Calculated properties

tetragonal ErFe₄Al₈ (I4/mmm, #139) by r2SCAN -> elastic shear modulus 90 GPa, E-modulus 217 GPa
perovskite SrIrO₃(210) surface (Pnma, #62) by r2SCAN -> surface energy γ 1.19 J m-2